DFT results

- CuNi₆Os (space group No. 123): PBEsol+DMFT largest long-lived d-shell local moment in the paramagnetic state 0.249 μB, highest instantaneous on-site magnetic moment of the d electrons 1.052 μB, ratio of the quasiparticle effective mass to the band mass 1.499